scission of surface-bound CH3C(C)(O)O into surface-bound CH3C(O)O and a carbon adatom on Ir(100) | r2SCAN+rVV10//rev-vdW-DF2 (remark: not checked against measurements) | reaction energy at infinite separation of the adsorbed species -1.58 eV
the reaction HfH(NH2)CpCl2* → HfH(NH2)Cl2* + (Cp)* on Hf/N-terminated HfN(100) | RPBE//rev-vdW-DF2 (remark: this method puts whole depositions too far uphill) | reaction energy at infinite separation of the adsorbed species 0.09 eV
β-Si3N4(10-10) with 4.5 NH2 and 4.5 NH per nm², reaction N-H* + WF6 → N-WF5* + HF (first ligand exchange), 1.32 nm² cell | HSE06-D3(BJ)//r2SCAN+rVV10 (remark: not checked against measurements; other bonds change too) | ΔE from infinitely separated reactants to infinitely separated products -1.10 eV | reaction energy from isolated reactants to adsorbed products (before desorption) -1.63 eV | desorption energy of the gaseous byproduct 0.54 eV
Si0.5Ge0.5(100)-(2×1), with one Cl on each dimer atom, etch step (*Ge)2SiCl2 → the surface without it + SiCl2(g) (SiCl2 leaving; once the site has reacted with 1 HCl), at the Si that starts bonded to Cl at 2.05, Cl at 2.07, Ge at 2.40 and Ge at 2.41 Å, whose 2.41 Å bond breaks, whose 2.40 Å bond breaks, 1.22 nm² cell | r2SCAN+rVV10 (remark: not checked against measurements; includes the strain of a crowded layer; one random arrangement of the alloy) | ΔE_rxn to the adsorbed (pre-desorption) products 1.76 eV
amorphous LaAlO3, reaction La-O + H2 → La-H + H-O of one molecule with one La-O bond, lowest found in a search over such bonds | r2SCAN on r2SCAN+rVV10 geometries (remark: the same calculation in r2SCAN+rVV10 missed its lab check on reaction energies; a learned potential made the glass; the search is unsure in glasses with a metal; the attacked bond doesn't fully break) | reaction energy relative to the gas-phase molecule and the pristine glass (negative = exothermic) -0.09 eV
Al(CH3)3I* → Al(CH3)3* + I*, Al/Cu-terminated θ-CuAl2(101) | rev-vdW-DF2 (remark: this method puts whole depositions too far uphill) | reaction energy at infinite separation of the adsorbed species -0.38 eV
the reaction COOH* → CO2* + H* on Si/Ti-terminated C54-TiSi2(131) (axes a < b < c) | optB88-vdW//rev-vdW-DF2 (remark: not checked against measurements) | reaction energy at infinite separation of the adsorbed species -0.61 eV
Ge(110):H with one H per top Ge, etch step (*Ge)(*GeH)GeI2 + I(g) → (*GeH)GeI3 + *Ge• (I• breaking the Ge-Ge back bond; once the site has reacted with 1 HI), periodic surface cell, 1.36 nm² in area | rev-vdW-DF2//r2SCAN+rVV10 (remark: not checked against measurements; without the halogen atom's spin-orbit coupling) | energy of the product relative to the separated reactants -2.07 eV
Si(110), with one H on each top Si atom, etch step (*Si)(*SiH)2SiH + Cl2(g) → (*SiH)2SiHCl + *SiCl (Cl2 breaking the Si-Si back bond), 1.25 nm² cell | r2SCAN+rVV10 (remark: not checked against measurements) | energy change on forming the product from the separated reactants -2.51 eV
transfer of one hydrogen atom from HCOOH* to the surface, leaving COOH*, on Rh(211) initially covered with 1.7 EtCp groups/nm², slab area 1.78 × 10⁻¹⁴ cm² per cell | rev-vdW-DF2 (remark: not checked against measurements) | reaction energy at infinite separation of the adsorbed species -0.66 eV
scission of surface-bound CNH into surface-bound NH and a carbon adatom on the Al/Co termination of CoAl(110) | r2SCAN+rVV10//rev-vdW-DF2 (remark: not checked against measurements; the slab's lower magnetic state isn't used) | reaction energy at infinite separation of the adsorbed species -0.46 eV
reaction Al(N(CH3)2)(CH3O)* → Al(CH3O)* + N(CH3)2* on Al-terminated D023-ZrAl3(110) | RPBE//rev-vdW-DF2 (remark: this method puts whole depositions too far uphill) | reaction energy at infinite separation of the adsorbed species 0.06 eV